ordered MgHf0.5Ti0.5O3 (I4/m) by GGA-PBEsol -> lowest optical phonon at the zone centre (negative if imaginary) -265.7 cm⁻¹, mean electronic relative permittivity 5.310, long-wavelength refractive index (mean over directions) 2.304, birefringence (extraordinary less ordinary index) 0.000
ordered In0.5Ga0.5Se (R3m) by PBE+D3(BJ) -> lowest optical phonon at the zone centre (negative if imaginary) 46.31 cm⁻¹
θ-TaN (P-6m2), +1% biaxial strain in the (0001) plane, other dimensions held by GGA-PBE -> lowest optical phonon at the zone centre (negative if imaginary) 494.2 cm⁻¹
GeSnO3 (Amm2), at a pressure of 5 GPa by GGA-PBE -> lowest optical phonon at the zone centre (negative if imaginary) -218.0 cm⁻¹